Crystal & Symmetry & System & Functional & Remark & Result & measured \\
\hline
AlGaPSb & Pmm2 & - & PBE & - & transverse acoustic velocity vT in polycrystalline form 2.984 km s⁻¹; θD from the mean sound velocity 336.1 K; mh* (harmonic average over directions) 0.164 m₀ & - \\
L11 PtCu & R-3m & -1% biaxial strain in the (0001) plane & MEAM (force field) & doubtful: it relaxed to a cell whose proportions differ from the given one's by over 8% & cell volume per atom 13.7 Å³/atom & - \\
PbTiO3 & Pm-3m & on the lattice of PbZrO3 & PBE & - & B0 76 GPa & unstrained PbTiO3 (P4mm): bulk modulus = 81.56 GPa \\
ScInAl2As4 & P4/mmm & - & r²SCAN & - & electronic density of states near the Fermi level (within about 0.2 eV) 0.279 states/eV per atom & - \\
AuCoNbY & Amm2 & at 6 GPa & r²SCAN & - & cell length a 4.057 Å; b-axis length 3.291 Å; lattice constant c 10.73 Å; D_calc 10.14 g cm⁻³; mean NN distance 2.630 Å & - \\
Ge9Si & I-4m2 & - & PBE & - & E_form 0.01 eV per atom & - \\
GeSi₄Sn & Imm2 & +1.5% biaxial strain in the (001) plane, other dimensions held & PBEsol & doubtful: the gap is so narrow that the bands may be inverted & mh* (harmonic average over directions) 0.142 m₀ & - \\
Al₂CuNi & P2/m & - & EAM (force field) & doubtful: it relaxed to a cell whose proportions differ from the given one's by over 8%; without LO-TO splitting & highest optical phonon frequency at Γ 342 cm⁻¹ & - \\